compound & space group & case & functional & remark & result \\
\hline
ordered AlP0.75As0.25 & #38 & - & PBE & - & calculated widest gap near the Fermi level 1.289 eV; calculated gap between filled and empty levels 1.289 eV \\
LuYO3 & #8 & - & PBEsol & - & shear modulus (Hill average) 62.32 GPa; Young's modulus (Hill average) 162.5 GPa; highest zone-centre vibration of the computed cell 623.1 cm⁻¹; Poisson's ratio (Hill average) 0.304; longitudinal speed of sound in a polycrystal 5.296 km/s; transverse speed of sound in a polycrystal 2.811 km/s \\
Al3P2As & - & (100) film, about 8 Å thick ({110} on the underlying cubic axes), with N for the outermost As & PBE & - & electron affinity 3.9 eV \\
Al2In2PAs2Sb & #65 & - & r²SCAN & doubtful: the cell and its end members may not have kept one structure & energy of mixing from In4PAs2Sb and Al4PAs2Sb in the Cmmm structure 68.95 meV/atom \\